DFT results

Task: estimate the DFT (PBEsol) result for MgNi5AsP (space group C2/c).
Answer: formation energy -0.41 eV atom⁻¹

Q: What does r2SCAN meta-GGA give for K2AgVCl6 (space group P-3m1) (remark: doubtful: the run may have ended in a false, metastable or unconverged electronic or spin state)?
A: The formation energy is -1.67 eV atom⁻¹.

Q: What does HSE06 hybrid DFT give for Ag2Nb2SeS5 (space group Cm) (remark: doubtful: it includes the strain energy of another functional's geometry)?
A: The formation energy is -0.74 eV atom⁻¹.

Task: estimate the PET-OMAD-S (machine-learned potential) result for La2Ir2Ga3 (space group C2/m).
Answer: formation energy -0.75 eV atom⁻¹

Q: What does r2SCAN meta-GGA give for Ru4Pd4Sb3As (space group P-43m)?
A: The formation energy is -0.11 eV atom⁻¹.

Task: estimate the MACE-MPA-0 (machine-learned potential) result for VCr5Mo (space group P21/m).
Answer: formation energy 0.01 eV atom⁻¹

Task: estimate the MACE-MPA-0 (machine-learned potential) result for MnFeCo3Pd3 (space group C2/m).
Answer: formation energy 0.01 eV atom⁻¹

Task: estimate the r2SCAN meta-GGA result for Zr3Pt2NiGe3 (space group Imm2).
Answer: formation energy -1.02 eV atom⁻¹

Q: What does DFT (PBEsol) give for CaLa2ThN4 (space group I4/mmm)?
A: The formation energy is -1.43 eV atom⁻¹.

Q: What does r²SCAN+D3(BJ) give for a sheet of NaOsOCl4 (space group C2/m) (1 layer)?
A: The formation energy is -1.10 eV atom⁻¹.

Task: estimate the r2SCAN meta-GGA result for Ba2Ru3O10 (space group C2/m).
Answer: formation energy -1.68 eV atom⁻¹

Q: What does r²SCAN+D3(BJ)-ATM+SOC give for W2S3Te (space group Cm) (remark: doubtful: it includes the strain energy of another functional's geometry)?
A: The formation energy is -0.72 eV atom⁻¹.

Task: estimate the DFT (PBEsol) result for BaSrCu2Si2 (space group P-3m1).
Answer: formation energy -0.31 eV atom⁻¹

Q: What does r2SCAN meta-GGA give for Zr5TiSi4 (space group P4/m)?
A: The formation energy is -0.91 eV atom⁻¹.

Task: estimate the DFT (PBEsol) result for Hg6Te5Se (space group Pm).
Answer: formation energy -0.12 eV atom⁻¹

Q: What does PET-OMat-S (machine-learned potential) give for Hf2VZn (space group P4/mmm)?
A: The formation energy is -0.05 eV atom⁻¹.

Task: estimate the r2SCAN meta-GGA result for Hf6GaBi2 (space group P-62m).
Answer: formation energy -0.33 eV atom⁻¹

Q: What does DFT (PBEsol) give for Ba8Ca (space group I4/mmm)?
A: The formation energy is 0.03 eV atom⁻¹.

Q: What does r2SCAN meta-GGA give for RuSn4 (space group Ccce)?
A: The formation energy is -0.03 eV atom⁻¹.

Task: estimate the HSE06 hybrid DFT result for Ta8PdPt (space group P-1).
Answer: formation energy -0.25 eV atom⁻¹

Q: What does r²SCAN+rVV10 give for Y2Ni2Ga (space group Immm)?
A: The formation energy is -0.57 eV atom⁻¹.

Q: What does DFT-LDA give for a 2D sheet of plumboselite (Pb3SeO5) (space group Cmc21) (1 layer) (remark: doubtful: it includes the strain energy of another functional's geometry)?
A: The formation energy is -1.26 eV atom⁻¹.

Task: estimate the r²SCAN+rVV10 result for Co2AsTe2 (space group P63/mmc).
Answer: formation energy -0.18 eV atom⁻¹

Q: What does DFT (PBEsol) give for BaCu2In (space group P63/mmc)?
A: The formation energy is -0.15 eV atom⁻¹.

Q: What does DFT-LDA give for MgCdZn2Se3S (space group Cm) (remark: doubtful: it includes the strain energy of another functional's geometry)?
A: The formation energy is -0.78 eV atom⁻¹.

Q: What does DFT (PBEsol) give for SrCa3Au6Ag2 (space group F222)?
A: The formation energy is -0.57 eV atom⁻¹.

Task: estimate the DFT (PBEsol) result for VFe2Pb3 (space group Cmmm).
Answer: formation energy 0.34 eV atom⁻¹

Task: estimate the r²SCAN+D3(BJ)-ATM result for Ag3AsS4 (space group Pmn21).
Answer: formation energy -0.20 eV atom⁻¹

Q: What does DFT (PBEsol) give for InGa3P3Sb (space group Pm)?
A: The formation energy is -0.21 eV atom⁻¹.

Q: What does DFT (PBEsol) give for Ga2S2Te (space group Cc)?
A: The formation energy is -0.52 eV atom⁻¹.

Q: What does rSCAN give for CsRbK2Na4Se4 (space group I4mm) (remark: doubtful: it includes the strain energy of another functional's geometry)?
A: The formation energy is -1.26 eV atom⁻¹.

Task: estimate the AM05 result for BaZnAl2 (space group R-3m) (remark: doubtful: it includes the strain energy of another functional's geometry).
Answer: formation energy -0.12 eV atom⁻¹